We ran ωB97M-V//ωB97X-D3(BJ) on gaseous NiCl2(NHMe2) (name: dichloro(dimethylamine)nickel) and found that its Ni 3d AO contribution to the excess-electron MO (optimized anion) is 91 %, its Cl 3p AO contribution to the excess-electron MO (optimized anion) is 8 % and its RMS radius of the excess-electron orbital in the relaxed anion is 1.1 Å. When gaseous NiH2 (name: nickel dihydride) is calculated with ωB97M-V//ωB97X-D3(BJ), the Ni 3d AO contribution to the excess-electron MO (optimized anion) is 66 %, the Ni 4s AO contribution to the excess-electron MO (optimized anion) is 32 % and the RMS radius of the excess-electron orbital in the relaxed anion is 1.3 Å. We ran ωB97M-V//ωB97X-D3(BJ) on gaseous NiO(OH) (name: hydroxooxonickel) and found that its Ni 3d AO contribution to the excess-electron MO (optimized anion) is 63 %, its Ni 4s AO contribution to the excess-electron MO (optimized anion) is 27 %, its O 2p AO contribution to the excess-electron MO (optimized anion) is 9 % and its RMS radius of the excess-electron orbital in the relaxed anion is 1.1 Å. We ran ωB97M-V//ωB97X-D3(BJ) on gaseous Ni(OH)(Me-amd) (name: (N,N'-dimethylacetamidinato)(hydroxo)nickel) and found that its Ni 3d AO contribution to the excess-electron MO (optimized anion) is 82 %, its Ni 4s AO contribution to the excess-electron MO (optimized anion) is 12 % and its RMS radius of the excess-electron orbital in the relaxed anion is 1.1 Å. When gaseous NiF3 (name: nickel trifluoride) is calculated with ωB97M-V//ωB97X-D3(BJ), the Ni 3d AO contribution to the excess-electron MO (optimized anion) is 88 %, the Ni 4s AO contribution to the excess-electron MO (optimized anion) is 8 % and the RMS radius of the excess-electron orbital in the relaxed anion is 0.8 Å. We ran ωB97M-V//ωB97X-D3(BJ) on gaseous Ni(EtCp)F (name: (ethylcyclopentadienyl)fluoronickel) and found that its Ni 3d AO contribution to the excess-electron MO (optimized anion) is 73 %, its C 2p AO contribution to the excess-electron MO (optimized anion) is 13 %, its Ni 4s AO contribution to the excess-electron MO (optimized anion) is 11 % and its RMS radius of the excess-electron orbital in the relaxed anion is 1.4 Å.